First-principles data

With rMS-RPBEl, we obtain for a freestanding sheet of AsITe (space group P2$_{1}$/m, no. 11) (1 layer) an ionization potential of 5.36 eV. Calculations on the (110) ordered Ba$_{0.5}$Sr$_{0.5}$Te surface (space group P4/mmm, no. 123) (6.8 Å film) with r²SCAN yield an ionization potential of 4.59 eV. With HSE06, we obtain for the (10-10) MgSe$_{4}$Te$_{2}$Zn$_{5}$ surface (space group P31m, no. 157) (6.2 Å film) an ionization potential of 6.49 eV. Calculations on the (110) CrH$_{6}$K$_{2}$Na surface (space group Fm-3m, no. 225) (8.5 Å film) with HSE06 yield an ionization potential of 5.81 eV. Calculations on a freestanding sheet of MgO$_{3}$Sn$_{2}$ (space group Pmmn, no. 59) (2 layers) with rev-vdW-DF2 yield an ionization potential of 4.55 eV. Calculations on a freestanding sheet of ordered UO$_{2}$Br$_{0.75}$Cl$_{0.25}$ with r²SCAN (remark: doubtful) yield an ionization potential of 6.77 eV. With TASK, we obtain for a sheet of Hf2SSe3 (space group P21/m) (2 layers) an ionization potential of 6.14 eV. Calculations on the (100) Ba$_{2}$HIO surface (space group C2/m, no. 12) (12.2 Å film) with HSE06 yield an ionization potential of 5.33 eV. With TM, we obtain for the (110) Cs$_{3}$FH$_{2}$ surface (space group I4/mmm, no. 139) (12.2 Å film) an ionization potential of 3.13 eV. With HSE06, we obtain for the (110) surface of HgZn2S3 (space group P21) (7.6 Å film) an ionization potential of 6.65 eV. With rVV10, we obtain for a freestanding sheet of AsP (space group P3m1, no. 156) (1 layer) (remark: doubtful) an ionization potential of 6.17 eV. Calculations on the (100) Cl$_{2}$N$_{2}$O$_{4}$PdRb$_{2}$ surface (space group Cmce, no. 64) (7.6 Å film) with r2SCAN+SOC yield an ionization potential of 5.26 eV. With HSE12s, we obtain for the (100) InPS$_{2}$Se$_{2}$ surface (space group C2, no. 5) (11.8 Å film) an ionization potential of 6.62 eV. With PBEsol, we obtain for the (100) AsCa$_{2}$H surface (space group P4/nmm, no. 129) (10.9 Å film) an ionization potential of 2.90 eV. Calculations on a (001) slab of GaTaO$_{4}$ (gallium orthotantalate) (space group C2/m, no. 12) (19.1 Å film) with HSE06 yield an ionization potential of 7.88 eV. With r²SCAN, we obtain for the (100) surface of LiBaBi (space group P4/nmm) (7.5 Å film) an ionization potential of 3.17 eV.